Calculated properties

At the PBEsol level, Hg4ZnSe4Te (No. 44) shows a calculated band gap of 0.00 eV.
At the HSE06 level, WNi2 (No. 139) shows a calculated band gap of 0.00 eV.
At the DD-PBE0 level, monoclinic calcium carbide-III shows a calculated band gap of 4.36 eV.
At the HSE06 level, Rb2KHg3Sb2 (No. 166) shows a calculated band gap of 0.00 eV.